Simulation summary

- Rh6In3Sn2B2 (space group P-62m), (10-10) surface: RPBE DFT-RPBE adsorption energy E_ads of H -0.37 eV, adsorption energy of OH calculated with the RPBE functional 0.06 eV, ΔE_H* − ΔE_OH* from RPBE -0.44 eV
- NiAuIn (space group Imma), (011) surface: RPBE DFT-RPBE adsorption energy E_ads of H -0.296 eV, adsorption energy of CO calculated with the RPBE functional -1.11 eV, ΔE_H* − ΔE_CO* from RPBE 0.81 eV
- (10-11) CdMo6Se8 surface (space group R-3, no. 148), slab: large: RPBE DFT-RPBE adsorption energy E_ads of H 0.37 eV, adsorption energy of OH calculated with the RPBE functional 0.262 eV, ΔE_H* − ΔE_OH* from RPBE 0.11 eV
- niobium monoxide (NbO) (space group Pm-3m, no. 221), (100) face: RPBE DFT-RPBE adsorption energy E_ads of H -0.48 eV, DFT-RPBE adsorption energy E_ads of N -1.60 eV, RPBE adsorption energy of H relative to that of N 1.12 eV
- (10-10) La5MgIn3 surface (space group P6_3/mcm, no. 193): RPBE DFT-RPBE adsorption energy E_ads of H -0.80 eV, adsorption energy of OH calculated with the RPBE functional -2.09 eV, ΔE_H* − ΔE_OH* from RPBE 1.30 eV
- (11-21) Ti2Ge surface (space group P-62m, no. 189): RPBE DFT-RPBE adsorption energy E_ads of H -1.20 eV, adsorption energy of OH calculated with the RPBE functional -2.45 eV, ΔE_H* − ΔE_OH* from RPBE 1.25 eV
- SrPd5Sn3 (space group Pnma), (100) surface: RPBE DFT-RPBE adsorption energy E_ads of H -0.05 eV
- GdPd2Ga (space group Pnma), (101) surface: RPBE DFT-RPBE adsorption energy E_ads of H -0.40 eV, DFT-RPBE adsorption energy E_ads of S -1.90 eV, RPBE adsorption energy of H relative to that of S 1.51 eV
- (01-13) Fe3Co4Ge2 surface (space group P-3m1, no. 164): RPBE DFT-RPBE adsorption energy E_ads of H -0.58 eV
- (010) In5P3Te3 surface (space group Pmm2, no. 25): RPBE (remark: relaxed again to a volume 9% larger than its try's) DFT-RPBE adsorption energy E_ads of H 0.30 eV
- (0001) Ti5Al2C3 surface (space group R-3m, no. 166): RPBE DFT-RPBE adsorption energy E_ads of H -1.29 eV, adsorption energy of OH calculated with the RPBE functional -2.41 eV, ΔE_H* − ΔE_OH* from RPBE 1.12 eV
- austenite (iron), (111) face: RPBE DFT-RPBE adsorption energy E_ads of H -0.58 eV, DFT-RPBE adsorption energy E_ads of N -0.82 eV, RPBE adsorption energy of H relative to that of N 0.24 eV
- (100) HfTi3N4 surface (space group Pm-3m, no. 221): RPBE DFT-RPBE adsorption energy E_ads of H -0.074 eV
- (114) α-MgPd3 surface (space group I4/mmm, no. 139): RPBE DFT-RPBE adsorption energy E_ads of H -0.52 eV
- (100) Pd3Te4 surface (space group C2/m, no. 12): RPBE DFT-RPBE adsorption energy E_ads of H 0.54 eV
- (010) YPd surface (space group Cmcm, no. 63): RPBE DFT-RPBE adsorption energy E_ads of H -0.418 eV, adsorption energy of CO calculated with the RPBE functional -0.99 eV, ΔE_H* − ΔE_CO* from RPBE 0.58 eV
- (001) scheelite-type samarium vanadate surface: RPBE DFT-RPBE adsorption energy E_ads of H 0.52 eV
- L12 FePt3 (space group Pm-3m), (111) surface: RPBE DFT-RPBE adsorption energy E_ads of H -0.36 eV
- (001) Ta3NbSe2 surface (space group P4mm, no. 99): RPBE DFT-RPBE adsorption energy E_ads of H 0.41 eV
- CGT (CrGeTe3) (space group R-3, no. 148), (0001) face: RPBE DFT-RPBE adsorption energy E_ads of H 1.00 eV
- (021) Ca2Pd4Ga3 surface (space group Cmce, no. 64): RPBE DFT-RPBE adsorption energy E_ads of H -0.27 eV, DFT-RPBE adsorption energy E_ads of S -1.531 eV, RPBE adsorption energy of H relative to that of S 1.26 eV
- (10-10) wurtzite magnesium selenide surface: RPBE DFT-RPBE adsorption energy E_ads of H 1.85 eV
- HfGe (space group Pnma), (001) surface, slab: large: RPBE DFT-RPBE adsorption energy E_ads of H 0.10 eV
- (0001) LiGdCu2As2 surface (space group P-3m1, no. 164): RPBE DFT-RPBE adsorption energy E_ads of H 0.32 eV, DFT-RPBE adsorption energy E_ads of S -0.30 eV, RPBE adsorption energy of H relative to that of S 0.62 eV